Simulation summary

Compound; System; Functional; Remark; Result
an O vacancy near the interface of La-doped HfO2/SiO2 on Si(001); 1.0 Å into the amorphous HfO2 from interface 2, the first interface of SiO2 with HfO2, total charge 0, reaction: the O vacancy + H2 → 2 H on its cations; r2SCAN + transition-state theory with a kT/h prefactor; "one path at one site in one model; not checked against measurements"; "log10 of the zero-point-energy-corrected forward reaction frequency in Hz (s⁻¹) at 125 °C 8.5; log10 of the zero-point-energy-corrected forward reaction frequency in Hz (s⁻¹) at 400 °C 10.5; log10 of the backward rate constant in s⁻¹, including ZPE correction, at 125 °C 0.5; log10 of the backward rate constant in s⁻¹, including ZPE correction, at 400 °C 5.8"
near-interface oxygen vacancy in a-Al2O3/a-SiO2; 0.5 Å into the amorphous SiO2 from interface 1, total charge 0, reaction: the O vacancy + H2 → 2 H on its cations; HISS + transition-state theory with a kT/h prefactor; "one path at one site in one model; not checked against measurements"; "log10 of the zero-point-energy-corrected forward reaction frequency in Hz (s⁻¹) at 125 °C -19.9; log10 of the zero-point-energy-corrected forward reaction frequency in Hz (s⁻¹) at 400 °C -6.3; log10 of the backward rate constant in s⁻¹, including ZPE correction, at 125 °C -23.6; log10 of the backward rate constant in s⁻¹, including ZPE correction, at 400 °C -8.4"
a Si dangling bond (backed by two Si and one Ge) near the interface of SiO2 on Si0.5Ge0.5(001) strained to Si; 0.8 Å into the Si0.5Ge0.5 from interface 2, total charge 0, reaction: Si-H + H2O → Si-OH + H2; r2SCAN+rVV10 + transition-state theory with a kT/h prefactor; "one path at one site in one model; not checked against measurements"; "log10 of the zero-point-energy-corrected forward reaction frequency in Hz (s⁻¹) at 125 °C -0.5; log10 of the zero-point-energy-corrected forward reaction frequency in Hz (s⁻¹) at 400 °C 5.2; log10 of the backward rate constant in s⁻¹, including ZPE correction, at 125 °C -4.2; log10 of the backward rate constant in s⁻¹, including ZPE correction, at 400 °C 3.0"
In dangling bond (back-bonded to two P and one O) near the Al2O3/In-terminated InP(001) interface; 0.5 Å into the InP from interface 1, the upper cation-terminated (001) face of InP against Al2O3, total charge 0, reaction: In• + HCl → In-Cl + H; r2SCAN+rVV10 + transition-state theory with a kT/h prefactor; "one path at one site in one model; the released atom ends up bonded, not free; a higher saddle may be missing; not checked against measurements"; "log10 of the zero-point-energy-corrected forward reaction frequency in Hz (s⁻¹) at 125 °C 5.6; log10 of the zero-point-energy-corrected forward reaction frequency in Hz (s⁻¹) at 400 °C 8.8"
Ge_2Si≡Ge• defect near the interface of SiO2 on unstrained Si0.25Ge0.75(001); 0.5 Å into the Si0.25Ge0.75 from interface 2, total charge 0, reaction: Ge• + NH3 → Ge-NH2 + H; HISS + transition-state theory with a kT/h prefactor; "one path at one site in one model; the bonds that change differ from those named; the released atom ends up bonded, not free; an end point may not be fully relaxed; the reactants have a lower arrangement; not checked against measurements"; "log10 of the zero-point-energy-corrected forward reaction frequency in Hz (s⁻¹) at 125 °C 1.0; log10 of the zero-point-energy-corrected forward reaction frequency in Hz (s⁻¹) at 400 °C 6.1"
vacant O site near the interface of SiO2 on 4H-SiC (0001) and (000-1); 5.6 Å into the amorphous SiO2 from interface 2, the C face, (000-1), of 4H-SiC against SiO2, total charge 0, reaction: Si-Si + H2 → Si-H + H-Si; r2SCAN+rVV10 + transition-state theory with a kT/h prefactor; "one path at one site in one model; not checked against measurements"; "log10 of the zero-point-energy-corrected forward reaction frequency in Hz (s⁻¹) at 125 °C -19.0; log10 of the zero-point-energy-corrected forward reaction frequency in Hz (s⁻¹) at 400 °C -5.7; log10 of the backward rate constant in s⁻¹, including ZPE correction, at 125 °C -22.4; log10 of the backward rate constant in s⁻¹, including ZPE correction, at 400 °C -7.7"
Si dangling bond with two Si and one O back bonds near the Si(001)/HfO2 interface; 0.6 Å into the Si from interface 2, the lower (001) face of Si against HfO2, total charge -1, reaction: Si-H → H in one of that atom's back bonds; HSE06 + transition-state theory with a kT/h prefactor; "one path at one site in one model; a carrier stays in the bands, so the reacting atoms have another charge; this method missed its lab check"; "log10 of the zero-point-energy-corrected forward reaction frequency in Hz (s⁻¹) at 125 °C -12.9; log10 of the zero-point-energy-corrected forward reaction frequency in Hz (s⁻¹) at 400 °C -2.1"
N dangling bond (backed by three Ga) near the interface of Al2SiO5 on GaN(0001); 1.0 Å into the GaN from interface 2, the N face, (000-1), of GaN against Al2SiO5, total charge 0, reaction: N-H + H′2 → N-H′ + HH′; r2SCAN+rVV10 + transition-state theory with a kT/h prefactor; "one path at one site in one model; not checked against measurements"; "log10 of the zero-point-energy-corrected forward reaction frequency in Hz (s⁻¹) at 125 °C -13.6; log10 of the zero-point-energy-corrected forward reaction frequency in Hz (s⁻¹) at 400 °C -2.5; log10 of the backward rate constant in s⁻¹, including ZPE correction, at 125 °C -13.6; log10 of the backward rate constant in s⁻¹, including ZPE correction, at 400 °C -2.5"